MoTiC [R3m, #160], Nb replacing Mo (site 2 of 2), 1 in 8
functional: HSE06
energy of substitution: -0.36 eV

Zr5Si3N [P6_3/mcm, #193], Nb replacing Zr (8-fold site), 1 in 20
functional: vdW-DF3-opt1
remark: doubtful: it includes the strain energy of another functional's geometry
energy of substitution: 0.01 eV

Ga5As3Se3 [Pmm2, #25], S replacing As (site 1 of 2), 1 in 12
functional: r2SCAN
energy of substitution: 0.71 eV

GeBiTe3 [P-1, #2], P replacing Ge, 1 in 6
functional: HSE06
energy of substitution: 0.40 eV

In5RbS8 [C2/m, #12], I replacing S (site 4 of 4), 1 in 16
functional: LDA
remark: doubtful: it includes the strain energy of another functional's geometry
energy of substitution: 0.67 eV

Al2Ag3Au3 [P-62m, #189], Cu replacing Au, 1 in 9
functional: r²SCAN+SOC
energy of substitution: 0.45 eV

B3 magnesium telluride, Si replacing Te, 1 in 16
functional: PET-OMat-S (machine-learned potential)
energy of substitution: 4.05 eV

HgCd5Se3Te3 [P3m1, #156], I replacing Se (site 1 of 3), 1 in 9
functional: HSE06
remark: doubtful: it includes the strain energy of another functional's geometry
energy of substitution: 1.06 eV